Simulation summary

Calculations on LaCrFeP₂ (space group I4̄m2) with r2SCAN yield an interband part of Im ε(ω) at a photon energy of 0.5 eV of 63, an interband part of Im ε(ω) at a photon energy of 0.75 eV of 46, an interband part of Im ε(ω) at a photon energy of 1 eV of 30, an interband part of Im ε(ω) at a photon energy of 1.25 eV of 24, an interband part of Im ε(ω) at a photon energy of 1.5 eV of 20 and an interband part of Im ε(ω) at a photon energy of 2 eV of 19.

Calculations on Ba₂ThTiS₆ (space group C2/m) with r²SCAN+rVV10 yield an energy above the hull (EAH) of 81 meV per atom, an atomisation energy per atom of 5.55 eV atom⁻¹, a D_calc of 4.79 g/cm^3 and a formation energy per atom including spin-orbit coupling of -2.132 eV atom⁻¹.

With r2SCAN, we obtain for MgZr2Rh3 (space group P4/mmm) a magnesium electric field gradient (Vzz) of -0.01 ×10²¹ V/m², a zirconium electric field gradient (Vzz) of 2.67 ×10²¹ V/m², a zirconium electric field gradient (EFG) asymmetry parameter of 0.00, an absolute value of eQV_zz/h at the zirconium nucleus of 11.3 MHz and a highest ν_NQR(Zr) of 3.40 MHz.

Calculations on Ti₂CuAl (space group P4/mmm) with r2SCAN yield a shortest Cu–Al bond length of 2.74 Å and a dNN(Ti–Ti) of 2.74 Å.

Calculations on Li2SrGeTe4 (space group I-42m) with r²SCAN+rVV10 yield a calculated minimum direct energy gap of 0.32 eV and a calculated band gap with SOC of 0.36 eV.

Calculations on Sc6PdAl3 (space group P21/m) with r2SCAN yield a Sc 3d PDOS at EF (states/eV/Sc atom) of 1.02, a Pd 4d PDOS at EF (states/eV/Pd atom) of 0.34 and an Al 3p PDOS at EF (states/eV/Al atom) of 0.31.

With r²SCAN+rVV10, we obtain for BaSnAs (space group P4/nmm) a Fermi-level density of states g(EF) in the presence of SOC of 0.36 per eV per atom.

With r2SCAN, we obtain for MnAu₅Zn₆ (space group Immm) a ⟨V_Bader⟩(Mn) of 12.4 Å^3, a ⟨V_Bader⟩(Au) of 20.2 Å^3 and a ⟨V_Bader⟩(Zn) of 12.1 Å^3.